Computed values

1. monoclinic ZrO2, Ga_Zr-V_O pair, charge +2, spin 1/2, on the O site with 3 Zr at a mean 2.09 Å, about C1 symmetry, nucleus: Zr with 6 O at 2.02 to 2.20 Å, 2.18 Å from the atom with the most spin: PBEsol on HSE06 geometries (remark: the isotropic part lacks core polarization) b(⁹¹Zr) (axial hf coupling, A∥ = a + 2b) 0.41 MHz
2. TiSi (Pnma), I trapped at a vacancy of Si, I adjacent to 7 Ti and 3 Si, including the cost of creating the vacancy, HI as I source with H2 as by-product, elemental reservoir for the removed Si: r2SCAN+rVV10 on rescaled r2SCAN geometries (remark: not checked against measurements) solution energy without ZPE correction 4.28 eV, energy of dissolution (r2SCAN ZPVE included) 4.31 eV
3. one In atom filling a single Ni vacancy 4.3 Å beneath the Al-terminated (100) facet of NiAl: rev-vdW-DF2 (remark: this method missed its lab check on pure metals; the clean slab may be magnetic) substitution energy ΔE_sub (In source: InH3 gas minus 3/2 H2, Ni sink: bulk ferromagnetic Ni) 1.05 eV
4. ZrSi2 (Cmcm), Rh_Si center, lowest of the nonequivalent sites, elemental-reference or zero-vacancy-energy bounds for the rich limits, equilibrium with other compounds disregarded: r2SCAN meta-GGA (remark: not checked against measurements) Rh impurity formation energy in the Zr-rich limit, referenced to bulk Rh -1.27 eV, Rh impurity formation energy in the Si-rich limit, referenced to bulk Rh -0.48 eV
5. diamond cubic Si (Fd-3m), Au on Si's site next to interstitial Li, charge 0, spin 1, about C3v symmetry, nucleus: Si with 4 Si at 2.36 Å, 5.95 Å from the atom with the most spin, mean of 6 alike: r2SCAN on HSE06 geometries (remark: the ground state is unsure; the isotropic part lacks core polarization) ²⁹Si a_iso -12.7 MHz, anisotropic part b of the silicon-29 hyperfine interaction (where A∥ = a + 2b) -2.23 MHz
6. the reaction Si2H6* → 2 SiH3* on Ir(111) precovered with 1.9 hfac per nm², 1.61 nm² cell, hfac: hexafluoroacetylacetonate: RPBE//rev-vdW-DF2 (remark: not checked against measurements; an adsorbed state may be short-lived; only a state on top of the layer, and a chemisorbed one may have been missed; it may split as it lands; a bond is so stretched that an adsorbate may be little more than its pieces) energy change of the surface reaction, each species adsorbed on its own -1.58 eV
7. α-cristobalite SiO2(101) surface with 4.9 single silanol groups/nm², reaction O-H* + Ti(OMe)4 → O-Ti(OMe)3* + MeOH (first ligand exchange), A_cell = 1.63 nm²: r2SCAN+rVV10 (remark: not checked against measurements) E_ads before reaction (negative = bound) -1.17 eV, net energy change from isolated reactants to isolated products -0.75 eV, reaction energy from separated reactants to separated products at the most favorable site found -0.91 eV, ΔE_rxn from separated reactants to products still adsorbed on the surface -1.64 eV, ΔE_des (gaseous product) 0.89 eV
8. HfN (Fm-3m), I trapped at a vacancy of Hf, I next to 6 N and 12 Hf, including the vacancy's formation, I taken from I2 gas, removed Hf referred to the pure element: RPBE on rescaled r2SCAN geometries (remark: not checked against measurements) solution energy without ZPE correction 8.38 eV, energy of dissolution (r2SCAN ZPVE included) 8.40 eV
9. Ru35W65 (amorphous), melt-quench model, fixed atomic positions: LDA + Kubo-Greenwood on PBEsol geometries (remark: the same calculation in r2SCAN missed its lab check on glasses; one sample is partly crystalline; a learned potential made the glass) residual resistivity ρ_0 116 uOhm cm
10. amorphous ternary oxide containing indium and zinc in a mole ratio of 1 to 3, O atom (neighbours Zn at 1.97 Å (which has 4 O), In at 2.04 Å (4 O), In at 2.10 Å (6 O); 2.36 Å from the defect) at interstitial H (charge -1; as H on metal; nearest metals Zn at 1.6 Å, Zn at 1.7 Å, Zn at 2.0 Å, Zn at 2.6 Å and Zn at 3.4 Å): r2SCAN meta-GGA (remark: such values missed their lab check; a learned potential made the glass; usually not the lowest form at this charge) C_Q(¹⁷O) 4.87 MHz, asymmetry parameter η of the electric field gradient tensor 0.34
11. SeOF2 in the solid state, molecular crystal, space group Pca21, 4 formula units per primitive cell: r2SCAN+rVV10//rev-vdW-DF2 (remark: the same calculation in rev-vdW-DF2 missed its lab check on differences between like compounds; melting and decomposition are ignored; the crystal's bond lengths may be wrong, to judge by measurements) log₁₀[p_vap(-50 °C)/Pa] -2.5, log₁₀[p_vap(0 °C)/Pa] 0.6, log₁₀[p_vap(25 °C)/Pa] 1.7, log₁₀[p_vap(50 °C)/Pa] 2.7, temperature at which the vapour pressure of the solid reaches 1 Torr 307 K
12. step CH3CH2I* → CH3CHI* + H* on TMM-precovered Ru(0001) (2.9 TMM/nm²), 1.02 nm² cell, tmm: trimethylenemethane: RPBE//rev-vdW-DF2 (remark: further bonds break past the saddle; the reactant is unbound in this method, so this means little) intrinsic activation energy of the surface step, from the adsorbed reactant 2.99 eV